First-principles data

r2SCAN predicts that Ir2CoPdSi2 (space group P3m1) (-3% biaxial strain in the (0001) plane, other dimensions held) has a density of states within about 0.4 eV of the Fermi level of 0.469 states/eV per atom, a spin polarisation near the Fermi level of -23.66 %, a largest spin moment on one atom of 1.525 μB, an energy relative to the unstrained cell of 48.27 meV/atom and a mean in-plane stress, positive in tension of -21.23 GPa.
PBEsol gives Mo3Co2NiSi3 (space group P3m1) a density of states within about 0.2 eV of the Fermi level of 0.607 states/eV per atom, a shear modulus (Hill average) of 32.40 GPa, a Young's modulus (Hill average) of 92.35 GPa, an elastic constant C11 of 249.1 GPa, an elastic constant C12 of 197.5 GPa and an elastic constant C13 of 163.9 GPa.
TPSS gives β′-TaRu ((100) biaxial strain, ε = +0.5%) a density of states within about 0.2 eV of the Fermi level of 1.006 states/eV per atom, a mean Fermi velocity of 4.854 10⁵ m/s, an energy relative to the unstrained cell of 0.806 meV/atom and a mean in-plane stress, positive in tension of 1.905 GPa.
HSE06+D3(BJ) predicts that C9H8INO2S (space group P-1) (P = 1.5 GPa) has a calculated smallest direct gap of 3.772 eV.
HSE06 predicts that Y3AlO6 (space group R3) (at 9 GPa) has a calculated band gap of 6.22 eV.
HLE17 gives Sb2STe2 (space group P2/m) a median energy of the optical transitions of 2.057 eV.
HSE06 predicts that RhCo3Ni2Ga6 (space group I4/mmm) (remark: doubtful) has a magnetic moment of 0.38 μB per atom.
PBEsol gives VSiC2 (space group P3m1) (-1% uniaxial strain along [11-20]) a volume of 10.7 Å³ per atom.